Simulation summary

With ωB97M-V//r2SCAN+rVV10, we obtain for H2 adsorbed on amorphous HfO2 with 6.7 OH groups per square nanometer and the Mo(C6H6) adsorbate left when Mo(C6H6)2 reacts and C6H6 leaves (1.19 nm² cell) (remark: not checked against measurements; one patch of a glass that a learned potential made; the precursor's own reaction is doubtful; the reference surface relaxed to a lower form) a molecular adsorption energy (negative if bound) of -0.09 eV.
Calculations on the reaction 2 PC6H6O3* → PC6H6O2* + PC6H5O3* + HO* at a full inhibitor layer of phenylphosphonic acid (bound by PhPO3H2 → PC6H6O3* + ½ H2; 4.5 per nm²) on bare TiN(100) (1.78 nm² cell) with transition-state theory on rev-vdW-DF2//r2SCAN+rVV10 (remark: r2SCAN+rVV10 missed its lab check on layers' densities and losses; a higher saddle may lie on the way; other bonds change too; the products may lie far above their lowest places; with estimated vibrations) yield a log10 of the reverse rate constant in s⁻¹ (250 °C) of 9.4.